DFT results

| formula | symmetry | method | remark | WO$_{3}$–WS$_{3}$ mixing energy (Pm$\bar{3}$m endmembers as reference) [meV/atom] |
|---|---|---|---|---|
| WS$_{2}$O | P4/mmm, No. 123 | GGA-PBEsol | doubtful: the cell and its end members may not have kept one structure | 3.674 |
| WSO$_{2}$ | P4/mmm, No. 123 | GGA-PBEsol | doubtful: the cell and its end members may not have kept one structure | 14.34 |